DFT results

gas-phase protolysis Cu(hfac)(vtms) + N2H4 → Cu(NH2NH)(vtms) + Hhfac, Hhfac: hexafluoroacetylacetone (enol), hfac: hexafluoroacetylacetonate, vtms: vinyltrimethylsilane, SiC5H12; ωB97M-V//ωB97X-D3(BJ) (remark: this method missed its lab check on transition metals' reaction enthalpies); enthalpy change from reactants to products at 298 K: 160.6 kJ/mol; ΔG_rxn (100 °C, 1 bar): 150.2 kJ/mol; ΔG_rxn (200 °C, 1 bar): 146.7 kJ/mol; ΔG_rxn (300 °C, 1 bar): 143.2 kJ/mol; ΔG_rxn (400 °C, 1 bar): 139.5 kJ/mol
the gas-phase protolysis TaHCp2Cl2 + HCl → TaCp2Cl3 + H2; r2SCAN-D4//ωB97X-D3(BJ) (remark: the same calculation in ωB97M-V missed its lab check on transition metals' reaction enthalpies); enthalpy change from reactants to products at 298 K: -42.7 kJ/mol
ScCl3 + GeH3 → ScCl2 + GeH3Cl (abstraction, gas phase); PW6B95-D3(BJ)//ωB97X-D3(BJ) (remark: the same calculation in ωB97M-V missed its lab check on transition metals' reaction enthalpies); enthalpy change from reactants to products at 298 K: 87.2 kJ/mol
gas-phase exchange Cu(iPr-amd) + Al(C2H5)3 = Cu(C2H5) + Al(iPr-amd)(C2H5)2, iPr-amd: N,N'-diisopropylacetamidinate; r2SCAN-D4//ωB97X-D3(BJ) (remark: not checked against measurements); enthalpy change from reactants to products at 298 K: -143.5 kJ/mol